Within DFT (PBEsol), a neutral Hf-on-Au antisite defect (Hf(Au)) in hexagonal SnAuHf₄N₂ (P6̄m2) (relative to the pure elements, supercell of 32 atoms) is found to have a formation energy of 1.43 eV.

Within HSE06 hybrid DFT, the (101̄0) facet of hexagonal Ni₄Zr₃Si₂ (P6̄2m) (10.9 Å slab) (remark: doubtful: it includes the strain energy of another functional's geometry) is found to have a surface formation energy of 2.30 J m-2.